First-principles data

formula	case	functional	remark	harmonic vibrational wavenumber ν̃ [cm⁻¹]
OH-terminated α-cristobalite SiO2(101) with 4.9 single Si-OH groups per nm²	band of the O-H stretch of OH bonded to Ir and Si (one mode per cell) at the reacting site after the step O-H* + Ir(EtCp)(cod) → O-Ir(cod)* + EtCpH (cod = 1,5-cyclooctadiene), 1.6 nm² per periodic cell	rev-vdW-DF2	such values missed their lab check in r2SCAN+rVV10; the product may have lower forms	3604